Computed values

Task: estimate the CHGNet 0.3.0 (machine-learned potential) result for Co3Al2Ge2 in Immm, #71 (+1% equibiaxial strain in (100)).
Answer: energy relative to the unstrained structure 1.094 meV atom⁻¹ and avg. in-plane stress (+ = tension) 1.277 GPa

Task: estimate the Stillinger-Weber (force field) result for CdHg3STe3 in Amm2 (-0.8% biaxial strain in the (001) plane).
Answer: energy relative to the unstrained structure 0.675 meV atom⁻¹ and avg. in-plane stress (+ = tension) -0.445 GPa